First-principles data

Experimentally, HfO2 (phase not stated) has an electronic permittivity of 4 (from refractive index squared) and a refractive index of 1.95 (infrared). With DFT (PBEsol), we obtain for orthorhombic-I HfO2 in Pbca a lowest optical phonon at the zone centre (negative if imaginary) of 80.09 cm⁻¹, a mean electronic relative permittivity of 5.163 and a long-wavelength refractive index (mean over directions) of 2.272.

Calculations on BaAg<sub>2</sub>TiF<sub>8</sub> (barium silver titanium fluoride) in P2/m, #10 (at 2 GPa) with DFT (PBEsol) yield a lowest optical phonon at the zone centre (negative if imaginary) of 41.49 cm⁻¹, a mean electronic relative permittivity of 3.142 and a long-wavelength refractive index (mean over directions) of 1.773.

Calculations on Hf<sub>2</sub>SnSe<sub>6</sub> (hafnium tin selenide) in P-3m1, #164 (+1.5% biaxial strain in the (0001) plane) with PET-MAD-S 1.6+D3(BJ) (machine-learned potential) yield a lowest optical phonon at the zone centre (negative if imaginary) of 16.79 cm⁻¹.

With SevenNet-0 (machine-learned potential), we obtain for the Fe-Pt-Pd compound Fe<sub>2</sub>PtPd in P4/mmm, #123 a lowest optical phonon at the zone centre (negative if imaginary) of 77.50 cm⁻¹.

With PET-MAD-S 1.6 (machine-learned potential), we obtain for A15 AuV<sub>3</sub> (+0.8% biaxial strain in the (110) plane) a lowest optical phonon at the zone centre (negative if imaginary) of 75.32 cm⁻¹.

Calculations on SnGeAs<sub>2</sub> in I-42d, #122 with DFT (PBEsol) yield a lowest optical phonon at the zone centre (negative if imaginary) of 34.64 cm⁻¹.

With SevenNet-0 (machine-learned potential), we obtain for Cd<sub>2</sub>AsI in I-42d, #122 (at 1 GPa) a lowest optical phonon at the zone centre (negative if imaginary) of 37.38 cm⁻¹.

With HSE06 hybrid DFT, we obtain for the Y-Rh-In compound YRhIn<sub>2</sub> in Cmcm, #63 (+1.6% biaxial strain in the (100) plane, other dimensions held) a lowest optical phonon at the zone centre (negative if imaginary) of 78.58 cm⁻¹.

Calculations on the Mg-Cd-Pt-Au compound Mg<sub>5</sub>CdPt<sub>4</sub>Au<sub>2</sub> in I4/mmm, #139 (at 10 GPa) with MACE-MPA-0 (machine-learned potential) yield a lowest optical phonon at the zone centre (negative if imaginary) of 65.77 cm⁻¹.

With SevenNet-l3i5 (machine-learned potential), we obtain for LuRu<sub>3</sub>B (lutetium ruthenium boride) in Pm-3m, #221 (on the lattice of HfRu3B) a lowest optical phonon at the zone centre (negative if imaginary) of -45.61 cm⁻¹.

With SevenNet-l3i5+D3(BJ) (machine-learned potential), we obtain for AlLuCO in R-3m, #166 a lowest optical phonon at the zone centre (negative if imaginary) of 74.94 cm⁻¹.

With r2SCAN meta-GGA, we obtain for Sc4S3O4 in Amm2 a lowest optical phonon at the zone centre (negative if imaginary) of 80.78 cm⁻¹, a mean electronic relative permittivity of 7.016 and a long-wavelength refractive index (mean over directions) of 2.649.

Calculations on Ta2AlC MAX phase in P63/mmc with r2SCAN meta-GGA yield a lowest optical phonon at the zone centre (negative if imaginary) of 65.53 cm⁻¹.

Calculations on Ge4RuP4 in P1 (+3% biaxial strain in the (001) plane, other dimensions held) with r2SCAN meta-GGA yield a lowest optical phonon at the zone centre (negative if imaginary) of 134.9 cm⁻¹.

Calculations on FeCo<sub>2</sub>PdN (iron cobalt palladium nitride) in P4/mmm, #123 with MACE-MPA-0 (machine-learned potential) yield a lowest optical phonon at the zone centre (negative if imaginary) of 86.32 cm⁻¹.

Calculations on chalcopyrite GaCuS<sub>2</sub> in I-42d, #122 (-1% uniaxial strain along [110]) with HSE06 hybrid DFT yield a lowest optical phonon at the zone centre (negative if imaginary) of 80.40 cm⁻¹.

With BEEF-vdW, we obtain for Sc2ZrGaC in P4/mmm a lowest optical phonon at the zone centre (negative if imaginary) of 129.9 cm⁻¹.

Calculations on hcp Co in P6<sub>3</sub>/mmc, #194 (-2% uniaxial strain along [1-100]) with r2SCAN meta-GGA (remark: doubtful: the result may have an error that comes from the set-up or the analysis) yield a lowest optical phonon at the zone centre (negative if imaginary) of -223.7 cm⁻¹.

Calculations on TaRu5Si4 in P4/mmm (at 2 GPa) with PET-MAD-S 1.6 (machine-learned potential) yield a lowest optical phonon at the zone centre (negative if imaginary) of 57.67 cm⁻¹.

With PET-OMAD-S (machine-learned potential), we obtain for InAuSb<sub>2</sub> (indium gold antimonide) in Pmm2, #25 (remark: doubtful: the cells may differ in a second way, such as a distortion that only some of them made, so their differences needn't come from the stated change) a lowest optical phonon at the zone centre (negative if imaginary) of 38.12 cm⁻¹.

Calculations on Al<sub>2</sub>GaBAs<sub>4</sub> in Pm, #6 with DFT (PBEsol) yield a lowest optical phonon at the zone centre (negative if imaginary) of 75.67 cm⁻¹.

Calculations on LiScSe<sub>2</sub> (lithium scandium selenide) in P-3m1, #164 with PET-OMAD-S (machine-learned potential) yield a lowest optical phonon at the zone centre (negative if imaginary) of 127.3 cm⁻¹.

Calculations on Mg<sub>4</sub>RbP<sub>2</sub>Sb in P4/mmm, #123 with r2SCAN meta-GGA yield a lowest optical phonon at the zone centre (negative if imaginary) of 27.42 cm⁻¹, a mean lattice thermal conductivity at 300 K of 1.790 W/(m K), a lattice thermal conductivity across the c axis at 300 K of 2.490 W/(m K), a lattice thermal conductivity along the c axis at 300 K of 0.390 W/(m K) and a mean lattice thermal conductivity at 300 K with a single isotope of each element of 1.845 W/(m K).

With r2SCAN meta-GGA, we obtain for CdZn3SeTe3 in R3m (at 8 GPa) a lowest optical phonon at the zone centre (negative if imaginary) of 20.57 cm⁻¹, a mean electronic relative permittivity of 7.405 and a long-wavelength refractive index (mean over directions) of 2.721.